Calculated properties

formula	space group	case	functional	result
CsSn2Cl6	Fm-3m	-	r2SCAN+rVV10	calculated band gap 0.00 eV
Ga2Te5 (digallium pentatelluride)	#87	temperature: 300	r2SCAN+rVV10	lattice thermal conductivity in its best direction at 300 K by the Boltzmann equation in r2SCAN 4.22 W/(m K); mean lattice thermal conductivity with one isotope of each element at 300 K by the Boltzmann equation in r2SCAN 3.15 W/(m K); share of the heat-carrying phonons' scattering that is by four-phonon collisions at 300 K by the Boltzmann equation in r2SCAN 7.7 %; free path beyond which half of the heat is carried at 300 K by the Boltzmann equation in r2SCAN 55.0 nm; lattice thermal conductivity along a at 300 K by the Boltzmann equation in r2SCAN 2.53 W/(m K); lattice thermal conductivity along b at 300 K by the Boltzmann equation in r2SCAN 2.53 W/(m K)
Br2 O1 Ta1	#12	-	r2SCAN+D4	net magnetic moment 0.00 μB per atom
TiPd5Hg2	P4/mmm	-	r2SCAN	formation energy -0.39 eV per atom